Simulation summary

hydroxylated monoclinic HfO2(-111), with 2.3 terminal OH and 2.3 bridging OH per nm², surface Hf atom (bonded to 6 O and H; 1.7 Å below the adsorbate-free surface's top heavy atom; one of 2 alike) beside intact adsorbed SiH2(NMe2)2, coverage 0.76 per nm² by r2SCAN on r2SCAN+rVV10 geometries (remark: a bond of the surface opens) -> Bader effective charge of hafnium in the ground state 2.60 e, final-state Bader charge of Hf, including the core-hole charge 2.73 e, CLS_max − CLS_min for Hf 4f7/2 over like atoms (initial state) 0.24 eV